First-principles data

## orthorhombic Ni1 Sr4 (Cmcm)
r2SCAN+rVV10 results
average surface energy of the equilibrium crystal shape: 0.49 J/m^2
proportion of the equilibrium particle surface occupied by the dominant facet type: 25 %
particle flatness (Wulff model): 1.197
equilibrium crystal shape (ECS) elongation: 1.02
sphericity Ψ of the equilibrium particle shape: 0.92
ΔE_f (5 nm particle): 0.199 eV/atom

## monoclinic As7 Bi1 F48 N8 S16 (C2/m)
HSE06 results
computed band gap: 2.80 eV

## orthorhombic rubidium tetrathiophosphate (Rb3PS4) (Pnma)
r2SCAN+rVV10 results
V/N: 29.1 Å3/atom

## monoclinic N2 Zr5 (C2/c), (310)-oriented surface
r2SCAN results
vacuum work function: 3.46 eV